N1 Ta2 (P-31m), point defect Ar_{i}, another low site, Ar next to 6 Ta and 8 N, 2.16 Å from the nearest ideal Ta site by r2SCAN meta-GGA -> net Bader charge of argon -0.32 e, QTAIM atomic basin volume of Ar 13.1 Å³
Al2 Pt1 (Fm-3m), Ar_{i} migration, at rest Ar takes a site of Pt and pushes that atom out, at the highest saddle for diffusion in three dimensions, Ar next to 2 Pt and 4 Al, host Al displaced off the lattice sites by r2SCAN meta-GGA -> net Bader charge of argon -0.08 e, QTAIM atomic basin volume of Ar 18.7 Å³